r2SCAN gives diffusion of the pair of substitutional P and a vacancy on Si sites along the (110) twin boundary in MnP-type NiSi (remark: not checked against measurements) a segregation energy from the same defect in bulk NiSi (negative if bound) of -0.73 eV.